DFT results

tetragonal Li4Ru6Ga2Al5 (space group I4/mmm); DFT (r2SCAN); mean atomic volume 14.7 Å³ per atom
monoclinic RuAsP (space group P21/c); hybrid DFT (HSE06); calculated energy band gap 1.01 eV [measured: RuAsP (phase not stated): optical gap = 0.8 eV (298 K, approximate, sintered powder, diffuse reflectance)]
Sc3Ag2Zn2 (space group I4/mmm), (107) surface; DFT (r2SCAN); surface energy σ 1.40 J m-2
cubic AgCu3I4 (space group P-43m); HSE06 with spin-orbit coupling; calculated energy band gap 2.31 eV
cubic NiHfW3O12 (space group P213); hybrid DFT (HSE06); calculated direct gap E_g^dir 5.19 eV; ρ 5.06 g/cc; formation energy with respect to competing phases 0 meV per atom
tetragonal Hf5CN4 (space group I4/m), Cu as a dilute alloying solute; DFT (r2SCAN); Cu solution energy E_sol 1.35 eV; E_sol(Cu) at the solubility limit 1.35 eV; ΔV_rel(Cu) -0.4 Å^3; heat of solution at saturation minus that from the element 0.00 eV
orthorhombic ordered Hf0.5Ti0.5Si2(113) surface (space group Amm2); DFT (r2SCAN); surface energy σ 1.61 J m-2
rhombohedral BeGeO3(01-18) surface (space group R-3c); DFT (r2SCAN); E_vac − E_VBM 7.79 eV
orthorhombic NiPt2(013) surface (space group Pnma); DFT (r2SCAN); work function Φ 5.21 eV
monoclinic NbSbO4 (space group Cc); DFT (r2SCAN); ρ 5.62 g/cc; formation energy with respect to competing phases 6 meV per atom; cohesive energy 5.66 eV/atom [measured: NbSbO4 (stibiocolumbite, Pna21): density = 5.68 g/cm³ (calculated from unit cell, X-ray)]
trigonal SrY4Si3O13(0001) surface (space group P-3); DFT (r2SCAN); E_vac − E_VBM 5.35 eV
monoclinic La9O9(O3)(O2)4 (space group Cm); DFT (r2SCAN); mean atomic volume 15.5 Å³ per atom
CoNi2Ga3 (space group P-3m1); DFT (r2SCAN); G 63 GPa; Young modulus 168 GPa
rhombohedral HgTiO3 (mercury titanate) (space group R-3); r²SCAN+U; mean atomic volume 12.4 Å³ per atom
Rb2Ti2O5 (space group Pbam); DFT (r2SCAN); bulk modulus K 84 GPa
rhombohedral Y3MgNi2Bi4 (space group R3m); HSE06+D3; calculated energy band gap 0.00 eV